formula, symmetry, system, theory, remark, ionization potential [eV]
Sn5O6 (100), "P21/c, monoclinic", "top layer Sn, then O, O, Sn and O, from the bulk band edges", HSE06, -, 5.15
BaLaBi2S6 (011), "P21/c, monoclinic", "top layer S, then S, from the bulk band edges", HSE06, -, 5.23
sodium tetraphenylborate (C24H20BNa), "I-42m, tetragonal", "(110) slab, top layer H, then C, from the bulk band edges", HSE06, -, 5.88
huntite-type terbium iron borate (11-23), -, "top layer O (out of BO), then a half-occupied layer of B, Tb, O (out of 3 O), O, O, a half-occupied layer of Fe, BO, 2 O, a half-occupied layer of O and Fe, from the bulk band edges", HSE06, 4f levels left out, 7.88
LuYO2(O2), Cm, "(100) surface, ending in O over O and Y, from the bulk band edges", r2SCAN, -, 6.35
CsTi2Cl7 (001), "P21/m, monoclinic", "top layer Cs (out of CsCl3), then 3 Cl (out of CsCl3) and Ti2Cl, from the bulk band edges", r²SCAN+U+rVV10, -, 4.13
Ca3GeN3, R-3, "(0001) surface, ending in 3 Ca over GeN3, from the bulk band edges", r2SCAN, -, 2.24
pyrite-type GeN2 (110), -, "top layer N, then Ge2N2, from the bulk band edges", HSE06, -, 6.39
MgGaF5 (130), "C2221, orthorhombic", "top layer F, then F and Ga, from the bulk band edges", HSE06, -, 12.41
InV2O6 (010), "C2, monoclinic", "top layer V, then 2 O, from the bulk band edges", r²SCAN+U, -, 7.68
CsAuTe (012), "Pmma, orthorhombic", "top layer Te, then Cs, from the bulk band edges", r²SCAN+rVV10, -, 4.39
Al4C2SeS, I-4, "(110) surface, ending in Al over CSe, from the bulk band edges", HSE06, -, 6.29
strontium cobalt tungstate (Sr2CoWO6), "P21/c, monoclinic", "(001) slab, top layer a half-occupied layer of Sr, then O, from the bulk band edges", r²SCAN+U, -, 3.56
Ba3SrTa2O9 (01-11), "P-3m1, trigonal", "top layer BaO, then Ba, from the bulk band edges", r2SCAN, -, 3.83
Sr3HfTi2O9 (10-10), "P-3m1, trigonal", "top layer a half-occupied layer of O, then SrTiO, 2 O and SrHfO, from the bulk band edges", r2SCAN, -, 6.69
CsGaTe2 (001), "C2/c, monoclinic", "top layer 2 Te, then Cs, from the bulk band edges", HSE06, -, 4.63